Crystal  Space group  System  Method  Calculated band gap [eV]
TiHfNbN₃  P3m1  lattice parameters set to TiTaNbN₃ values  PBE  0.00